Simulation summary

DFT (r2SCAN) run on Ta4N5 (I4/m), interstitial Au finished: q_Bader(Au) = 0.23 e, Au magnetic moment = 0 μ_B, defect relaxation volume = 12.1 Å3, shortest gold-nitrogen distance = 2.09 angstrom
DFT (r2SCAN) run on ordered Hf₀.₅Zr₀.₅O₂ (Pc), Hᵢ–Ta_Hf pair, alloy with ordered site occupancies, energetically preferred defect structure taken separately for each charge (remark: not checked against measurements) finished: ε(-/0) − E_v = 4.02 eV, pressure coefficient of ε(0/-1) − E_V = 19 meV/GPa, pressure coefficient of E_C − ε(0/-1) = -6 meV/GPa
PBEsol on r2SCAN geometries run on N₃Nb₄ (I4/mmm), point defect Os_Nb, most favorable crystallographically distinct site (remark: not checked against measurements) finished: dissolution energy of Os with elemental bulk Os and Nb as reference states = 2.93 eV
r2SCAN molecular dynamics run on Br-substituted a-HfO₂ that started with 6.7 OH per nm², with 6.7 Br per nm² replacing OH, recoil ejection of HfBr3 from the surface, E_kick = 10.58 eV away from the surface along its normal, on HfBr₃ as a whole incl. bridging ligands, single run, 2 Hf-O and 1 Br-Hf anchoring bonds, Hf 2.07 Å below the topmost atom, 1.19 nm² cell, 0 K, fragment tracked as kicked atoms with attached ligands, dissociated ones removed (remark: a learned potential made the glass) finished: kinetic energy associated with the fragment's normal velocity at 236.04 fs = 2.50 eV, kinetic energy associated with the fragment's normal velocity at 281.03 fs = 2.23 eV
binary-encounter-Bethe (BEB) theory on G0W0 levels//ωB97X-D3(BJ) run on gaseous n-C3F7OCF=CF2, name: perfluoro(propyl vinyl ether) (remark: not checked against measurements) finished: total electron-impact ionization cross section Q_ion(12 eV) = 0.0977 Å², total electron-impact ionization cross section Q_ion(15 eV) = 0.383 Å², total electron-impact ionization cross section Q_ion(20 eV) = 2.25 Å², total electron-impact ionization cross section Q_ion(30 eV) = 8.04 Å², total electron-impact ionization cross section Q_ion(50 eV) = 15.1 Å², total electron-impact ionization cross section Q_ion(70 eV) = 18.3 Å²
PBE0-D3(BJ) on r2SCAN+rVV10 geometries run on amorphous phase of InGaZnO₄, reaction In-O + H2 → In-H + H-O of one molecule with one In-O bond, at a representative 2.26 Å In–O bond, with the attacked In coordinated by 6 O, and the leaving O by 2 Zn and 2 In at 90°, 99° and 132° to that bond (remark: barely checked against measurements; a learned potential made the glass; probably about 0.2 eV too low, to judge by coupled cluster on molecules; the search is unsure in glasses with a metal; reducing the cations instead may be far more favourable) finished: reaction barrier measured from the free molecule and the empty glass = 1.55 eV, E_act with respect to the molecule's most favorable state next to the bond = 0.70 eV
r2SCAN on r2SCAN+rVV10 geometries run on amorphous sp²-BN, reaction B-N + HBr → B-Br + H-N of one molecule with one B-N bond, breaking one 1.48 Å bond picked to give a low-energy product, where the target B has 3 bonds to N and the outgoing N has 3 to B, the breaking one meeting the others at 102° and 143° (remark: the same calculation in r2SCAN+rVV10 missed its lab check on reaction energies; the glass is a bond-switching model; other bonds change too; the molecule splits at another bond first) finished: net reaction energy E_rxn (reference: molecule in vacuum and empty glass matrix, negative values favorable) = -1.65 eV
r2SCAN molecular dynamics run on InGaAs2, recoiling In atom, CuAu-ordered zinc blende structure, bonded to 4 As, 144-atom cell at 0 K, kicked along [-0.48 -0.73 1], 14° from pointing at a bonded neighbour, on a line that passes 0.6 Å from the As atom 2.5 Å ahead, one trajectory after a recoil of 10.9 eV finished: PKA displacement at t = 841.11 fs = 0.96 angstrom
r2SCAN with semicore states run on amorphous In-Ga-Zn-O (In:Ga:Zn = 3:2:1), O atom (bonded to 1 In, 1 Ga and 2 Zn at 1.86 to 2.46 Å), undefected host, quenched structure no. 4 (remark: such values missed their lab check; a learned potential made the glass) finished: ¹⁷O C_Q = 3.91 MHz
DFT (r2SCAN) run on aluminium (Fm3̄m), vacancy-assisted calcium migration, substitutional on the Al site, paired with V_Al (remark: this method missed its lab check on differences between solutes) finished: intrinsic diffusion activation energy (equilibrium vacancies) = 1.16 eV, activation energy for diffusion with a frozen-in vacancy concentration = 0.43 eV
r2SCAN+rVV10 run on 4-atom Cu cluster on Si(100)-(2×1):Cl with one Cl on each dimer atom, lowest-energy isomer identified, without surface reaction (remark: this method missed its lab check; an atom lies within the surface; rests on an intact structure that is metastable against reacting with the surface) finished: energy required to break up into separate 2- and 2-atom clusters on the surface = 0.88 eV
RPBE//r2SCAN+rVV10 run on Br-covered Si(001)-2×1, neutral Al atom on Si's site, 2.36 nm² cell (remark: r2SCAN+rVV10 missed its lab check) finished: E(layer 6) − E(layer 9) = -0.03 eV, 9th-layer-to-top-layer segregation energy with that site's Br lost as gas-phase ½ Br₂, negative meaning favourable = 0.59 eV